* AlSeBr (P3m1): the Wannier-Mott model (on r²SCAN's masses and permittivity) binding energy of the exciton by the Wannier-Mott model 0.156 eV, radius of the exciton by the Wannier-Mott model 11.2 Å